DFT results

The reaction O-GaMe2* + AcOH → O-GaMe(OAc)* + CH4 (co-reactant's ligand exchange; following O-H* + GaMe3 → O-GaMe2* + CH4; the grafted Ga is bonded to one O and one OH of the surface) on α-cristobalite SiO₂(101) slab with 4.9 single Si–OH groups per square nanometer of surface (1.63 nm² cell) was studied in r²SCAN+rVV10, where its d_Ga–O (newly formed bond, final state) equals 2.08 Å.